At the r²SCAN level, Al3AuLa (space group I4mm) shows a net magnetic moment μ of 0.00 Bohr magnetons per atom.
According to r²SCAN+rVV10, SrTh2Te5 (space group I4/mcm) has a net magnetic moment μ of 0.00 Bohr magnetons per atom.
At the r²SCAN+U level, CrLi4Cl6F (space group F-43m) shows a net magnetic moment μ of 0.00 Bohr magnetons per atom.
According to r²SCAN, ErCoAl3 (space group Pnma) (remark: 4f moments left out) has a net magnetic moment μ of 0.00 Bohr magnetons per atom.
At the r²SCAN level, Pd6LiTe (space group Fm-3m) shows a net magnetic moment μ of 0.00 Bohr magnetons per atom.
At the r²SCANh level, BaSbO2Cl (space group Cmcm) shows a net magnetic moment μ of 0.00 Bohr magnetons per atom.
According to r²SCAN+rVV10, Hg2MgTe3 (space group Cc) has a net magnetic moment μ of 0.00 Bohr magnetons per atom.
At the r²SCAN+rVV10 level, lithium fluorosulfate (LiSO3F) (space group C2/m) shows a net magnetic moment μ of 0.00 Bohr magnetons per atom.
According to r²SCAN, AlPdSc (space group P-62m) has a net magnetic moment μ of 0.00 Bohr magnetons per atom.
At the HSE level, molybdic anhydride (MoO3) (space group Pbcn) shows a net magnetic moment μ of 0.00 Bohr magnetons per atom.
At the r²SCAN+rVV10 level, Ta3NdO9 (space group P2_1/m) (remark: 4f moments left out) shows a net magnetic moment μ of 0.00 Bohr magnetons per atom.
At the r²SCAN+rVV10 level, La3ZnO (space group Cmcm) shows a net magnetic moment μ of 0.00 Bohr magnetons per atom.
At the r²SCANh level, SnZn2GeP4 (space group I-4) shows a net magnetic moment μ of 0.00 Bohr magnetons per atom.
According to HSE, AlIn2P3 (space group I-4m2) has a net magnetic moment μ of 0.00 Bohr magnetons per atom.
At the r²SCAN+rVV10 level, Ir2Mn (space group Cm) shows a net magnetic moment μ of 0.00 Bohr magnetons per atom.
At the r²SCAN level, Cr5Se6S2 (space group P-3m1) shows a net magnetic moment μ of 0.62 Bohr magnetons per atom.